Simulation summary

compound	space group	system	method	remark	result
InNbS4	P-6m2	-	LDA	-	DOS near EF (about ±0.2 eV) 0.959 states/eV per atom
LaRhGe3	I4mm	-	PBEsol	-	DOS near EF (about ±0.2 eV) 0.329 states/eV per atom; unscreened plasma energy averaged over polarisation directions 3.909 eV; free-carrier plasma energy in the ab plane 3.900 eV; intraband plasma frequency ωp (E ∥ c) 3.927 eV; ⟨ρλ⟩ (orientational average) 19.74 10⁻¹⁶ Ω m²; basal-plane resistivity scaling figure of merit (ρ0λ) 20.24 10⁻¹⁶ Ω m²
Cu5NiSn2	Amm2	-3% biaxial strain in the (010) plane	WC	-	DOS near EF (about ±0.2 eV) 0.386 states/eV per atom
platinum monogermanide	No. 216	-	PBEsol	-	DOS near EF (about ±0.2 eV) 0.424 states/eV per atom; average vF 9.453 10⁵ m/s
Sr2TiLaO6	No. 225	-	revPBE	-	DOS near EF (about ±0.2 eV) 0.766 states/eV per atom
AuAg2In2	No. 41	-	PBEsol	-	DOS near EF (about ±0.2 eV) 0.378 states/eV per atom
InGaSe2Te	R3m	at 3 GPa	LDA	-	DOS near EF (about ±0.2 eV) 0.268 states/eV per atom
CuBiH4	No. 166	-	MS2	-	DOS near EF (about ±0.2 eV) 0.246 states/eV per atom
Cr3AlB4	No. 47	-	PBE	-	DOS near EF (about ±0.2 eV) 0.474 states/eV per atom
AuCuSn2	No. 51	[100]–[001] shear strain: +3%	PBEsol	-	DOS near EF (about ±0.2 eV) 0.352 states/eV per atom; elastic strain energy 2.166 meV per atom; shear component of the stress tensor 1.116 GPa
Ni3Cu2Al5	No. 123	uniaxially strained by -1.5% along [110]	SCAN	doubtful: the k-mesh, or the interpolation on it, may be too coarse	DOS near EF (about ±0.2 eV) 0.263 states/eV per atom
KBi2	Fd-3m	-	revPBE+D3(BJ)	doubtful	DOS near EF (about ±0.2 eV) 0.631 states/eV per atom
AlB2-type scandium diboride	No. 191	at 12 GPa	r2SCAN	-	DOS near EF (about ±0.2 eV) 0.269 states/eV per atom; average vF 6.465 10⁵ m/s
WC-type MoN	P-6m2	-	PBEsol	-	DOS near EF (about ±0.2 eV) 0.535 states/eV per atom; average vF 6.392 10⁵ m/s
KAgBr3	No. 161	-	LDA (VWN)	-	DOS near EF (about ±0.2 eV) 0.331 states/eV per atom
Cd2AsI	No. 187	at 0.5 GPa	LAK	-	DOS near EF (about ±0.2 eV) 0.168 states/eV per atom; average vF 4.498 10⁵ m/s